First-principles data

According to r2SCAN+rVV10, O$_{4}$Rb$_{3}$Sb (space group I-42m, #121) has a d$_{NN}$(Sb–O) of 1.89 Å and a d$_{NN}$(Rb–O) of 2.74 Å.